Calculated properties

At the OFR2 level, Hf substituting for Na (next to 8 Na) in Na5Li3 (Im-3m) (1 in 20) (remark: doubtful: the cell isn't fully relaxed) shows a substitution energy E_sub of 3.37 eV.